DFT results

* Al2AsP [P3m1, no. 156]: PBE heat of formation -0.55 eV atom⁻¹
* IrPt2NiSi2 [R-3m, no. 166]: PBE (remark: doubtful: it includes the strain energy of another functional's geometry) heat of formation -0.11 eV atom⁻¹